Compound, Case, Method, Remark, Result
clean W(110), "reaction Mo(cht)(CO)3 → C10H7MoO3* + H* (by C-H scission; Mo(cht)(CO)3 = tricarbonyl(cycloheptatriene)molybdenum) at a full inhibitor layer of pyridine (bound by pyridine → C5H4N* + ½ H2; 4.7 per nm²), cell footprint 1.48 nm²", optB88-vdW//r²SCAN+rVV10, "not checked against measurements; a product has no bond to the surface, and might desorb; the inhibitors move aside, over an unknown barrier; the reference layer relaxed to a lower form", reaction energy (from the separated reactants to the adsorbed products) -0.04 eV
clean Mo(110), "reaction [C5H13O2Si]* + Ru(tmm)(CO)3 → [C5H13O2Si]Ru(tmm)(CO)2* + CO (Ru(tmm)(CO)3 = tricarbonyl(trimethylenemethane)ruthenium) at a full inhibitor layer of trimethoxy(propyl)silane (bound by Si(nPr)(OMe)3 → SiC5H13O2* + CH2O* + ½ H2; 2.0 per nm²), lateral cell area 1.54 nm², under 10 Pa of gas", transition-state theory on r²SCAN+rVV10, "not checked against measurements; from a constrained structure, not a true saddle; the final products' energy is unknown; with estimated vibrations", "log10 of the net rate per site in s⁻¹, ignoring competing reactions (150 °C) -18.8; log10 of the net rate per site in s⁻¹, ignoring competing reactions (250 °C) -15.8; log10 of the net rate per site in s⁻¹, ignoring competing reactions (350 °C) -13.7"
clean Ru(0001), "reaction Ru(tmm)(CO)3 → C7H5O3Ru* + H* (by C-H scission; Ru(tmm)(CO)3 = tricarbonyl(trimethylenemethane)ruthenium) at a full inhibitor layer of (dimethylamino)dimethyl(octyl)silane (bound by SiMe2(nOct)(NMe2) → SiC12H28N* + ½ H2; 1.9 per nm²), less one molecule per cell,, lateral cell area 1.57 nm², under 10 Pa of gas", transition-state theory on rev-vdW-DF2//r²SCAN+rVV10, "not checked against measurements; from a constrained structure, not a true saddle; the reference layer relaxed to a lower form; the top may be a constrained point on the way into the layer; with estimated vibrations", log10 of the rate constant of the reaction from the adsorbed state in s⁻¹ (250 °C) 12.9
amorphous Al2O3 film surface with an areal OH density of 7.2/nm², "reaction C7H5O2* + H* → PhCOOH at a full inhibitor layer of benzoic acid (bound by PhCOOH + OH* → C7H5O2* + H2O; 4.5 per nm²), cell footprint 1.11 nm²", rev-vdW-DF2//r²SCAN+rVV10, r2SCAN+rVV10 missed its lab check on layers' densities and losses; one patch of a glass that a learned potential made; the saddle may be that of another motion; the slab has a lower form, activation barrier 1.22 eV
clean Cu(111), "reaction [C2H3O2]* + Ru(PhEt)(Et-chd) → [C2H3O2]Ru(PhEt)* + Et-chd (Ru(PhEt)(Et-chd) = (1-ethyl-1,4-cyclohexadiene)(ethylbenzene)ruthenium) at a full inhibitor layer of acetic acid (bound by AcOH → C2H3O2* + ½ H2; 6.7 per nm²), cell footprint 1.48 nm²", optB88-vdW//r²SCAN+rVV10, not checked against measurements, reaction energy (from the separated reactants to the separated products) 1.34 eV
bare amorphous HfO2, "(1-ethyl-1,4-cyclohexadiene)(ethylbenzene)ruthenium adsorbed, 1.19 nm² cell, gas at 10 Pa", transition-state theory on ωB97M-V//r²SCAN+rVV10, not checked against measurements; one patch of a glass that a learned potential made, "log10 of the equilibrium fractional coverage by the intact molecule, ignoring reactions (250 °C) 0.0"
bare TiN(100), "reaction Ru(chd)(CO)3 → Ru(chd)(CO)2* + CO* (Ru(chd)(CO)3 = tricarbonyl(1,3-cyclohexadiene)ruthenium) at a full inhibitor layer of aniline (bound by aniline → C6H6N* + ½ H2; 4.5 per nm²), less one molecule per cell,, 1.78 nm² cell", rev-vdW-DF2//r²SCAN+rVV10, not checked against measurements, reaction energy (from the separated reactants to the adsorbed products) 0.41 eV
amorphous SiO2 with 4.1 OH per nm², "reaction [C2H3O2]* + RuCpEt(CO)2 → [C2H3O2]Ru(C5H5)Et(CO)* + CO (RuCpEt(CO)2 = dicarbonyl(cyclopentadienyl)(ethyl)ruthenium) at a full inhibitor layer of acetic acid (bound by AcOH + OH* → C2H3O2* + H2O; 3.4 per nm²), less one molecule per cell,, 1.45 nm² cell", optB88-vdW//r²SCAN+rVV10, not checked against measurements; one patch of a glass that a learned potential made; the slab has a lower form, reaction energy (from the separated reactants to the adsorbed products) 0.81 eV; reaction energy (from the separated reactants to the separated products) 1.11 eV